Computed values

When Ca2MnZnSb2F2 [#115] (element: Mn) is calculated with r²SCAN+U+V, the mean U by linear response in r2SCAN is 4.65 eV and the mean V to the ligands by linear response in r2SCAN is 0.11 eV.
We ran r²SCAN+U+V on AlReO2F4 [#123] (element: Re) and found that its mean U by linear response in r2SCAN is 6.49 eV and its mean V to the ligands by linear response in r2SCAN is 2.51 eV.